Calculated properties

PET-MAD-S 1.6 (machine-learned potential) predicts that La2PSb (#166) has a maximum phonon frequency at Γ (simulation cell) of 212.2 cm^-1. DFT-HSE06 predicts that Cu2GaAlSe2S2 (P1) has a maximum phonon frequency at Γ (simulation cell) of 429.4 cm^-1 and an energy of mixing ΔE_mix (reference states: Cu2GaAlSe4 and Cu2GaAlS4, both in space group I-4) of 5.541 meV/atom. DFT-PBEsol gives GaKSe3 (#36) a maximum phonon frequency at Γ (simulation cell) of 216.0 cm^-1. DFT-r2SCAN predicts that Tl2In3Cl2Br3 (Cm) has a maximum phonon frequency at Γ (simulation cell) of 121.1 cm^-1. DFT-r2SCAN predicts that Rb4HICl2 (#65) has a maximum phonon frequency at Γ (simulation cell) of 508.6 cm^-1. rVV10 gives Hg2Te2SeS3 (Cm) a maximum phonon frequency at Γ (simulation cell) of 305.9 cm^-1. DFT-HSE06 gives AlAgSeTe (#9) a maximum phonon frequency at Γ (simulation cell) of 352.5 cm^-1. DFT-HSE06 gives Ag6N2O6SeS (#146) a maximum phonon frequency at Γ (simulation cell) of 1050 cm^-1 and an energy of mixing ΔE_mix (reference states: Ag3NO3Se and Ag3NO3S, both in space group R3c) of 2.487 meV/atom. PET-MAD-S 1.6 (machine-learned potential) gives CsBrCl (#12) a maximum phonon frequency at Γ (simulation cell) of 253.4 cm^-1. DFT-r2SCAN predicts that Au4Sn3GeAs4 (P1) has a maximum phonon frequency at Γ (simulation cell) of 240.1 cm^-1 and an energy of mixing ΔE_mix (reference states: AuSnAs and AuGeAs, both in space group C2) of 7.456 meV/atom. DFT-HSE06 predicts that PbTl2I2Cl2 (#8) has a maximum phonon frequency at Γ (simulation cell) of 155.9 cm^-1 and an energy of mixing ΔE_mix (reference states: Tl2PbI4 and Tl2PbCl4, both in space group C2/m) of 13.15 meV/atom. DFT-PBEsol predicts that AgKC2 (#123) (remark: doubtful: it relaxed to a cell whose proportions differ from the given one's by over 8%) has a maximum phonon frequency at Γ (simulation cell) of 1979 cm^-1. DFT-PBEsol gives SnGeSSe (#8) (remark: doubtful: it relaxed to a cell whose proportions differ from the given one's by over 8%) a maximum phonon frequency at Γ (simulation cell) of 204.8 cm^-1. DFT-PBEsol predicts that SrCu2Ga (C2/m) has a maximum phonon frequency at Γ (simulation cell) of 233.0 cm^-1. DFT-r2SCAN gives BaSnO3 (Imma) a maximum phonon frequency at Γ (simulation cell) of 754.0 cm^-1. DFT-HSE06 predicts that SnAg2BeTe4 (#121) has a maximum phonon frequency at Γ (simulation cell) of 453.1 cm^-1. DFT-PBEsol gives AlIn3Sb2Te6 (#12) a maximum phonon frequency at Γ (simulation cell) of 194.3 cm^-1 and an energy of mixing ΔE_mix (reference states: InSbTe2 and InAlTe2, both in space group R-3m) of 9.791 meV/atom. DFT-PBEsol gives PtCs2H2 (#139) a maximum phonon frequency at Γ (simulation cell) of 1972 cm^-1. MACE-MPA-0+D3(BJ) (machine-learned potential) predicts that LuLaO3 (#31) has a maximum phonon frequency at Γ (simulation cell) of 576.2 cm^-1 and an energy of mixing ΔE_mix (reference states: La2O3 and Lu2O3, both in space group Pnma) of 72.35 meV/atom. MACE-MPA-0 (machine-learned potential) gives CoInO4 (P21/c) a maximum phonon frequency at Γ (simulation cell) of 576.6 cm^-1. PET-OMat-S (machine-learned potential) gives Ir2TiHfY (#22) a maximum phonon frequency at Γ (simulation cell) of 273.8 cm^-1 and an energy of mixing ΔE_mix (reference states: YTi2Ir2 and YHf2Ir2, both in space group I4/mmm) of 22.55 meV/atom. DFT-r2SCAN predicts that La2Ba2O2Se3 (#12) has a maximum phonon frequency at Γ (simulation cell) of 522.7 cm^-1. MACE-MPA-0 (machine-learned potential) predicts that ZnCd2Se2Te (#44) has a maximum phonon frequency at Γ (simulation cell) of 183.7 cm^-1. DFT-r2SCAN gives Ga2AlCu3S6 (#12) a maximum phonon frequency at Γ (simulation cell) of 441.8 cm^-1 and an energy of mixing ΔE_mix (reference states: CuGaS2 and CuAlS2, both in space group R-3m) of 1.230 meV/atom.